Computed values

| crystal | symmetry | functional | frequency of the lowest Γ-point optical mode (negative values denote imaginary frequencies) [cm-1] |
|---|---|---|---|
| AlGaIrCa | C2/m | PET-OMAD-S (machine-learned potential) | 73.67 |